[DFT-PBEsol] BaIrPdO6 [P312]: spin polarization near the Fermi level = 2.52 %, G_Hill = 33.55 GPa, Young's modulus (Voigt–Reuss–Hill average) = 89.88 GPa, C11 = 173.2 GPa, C12 = 97.25 GPa, C13 = 63.52 GPa
[DFT (r2SCAN)] CdKRbO2 [I4mm]: theoretical bandgap = 2.07 eV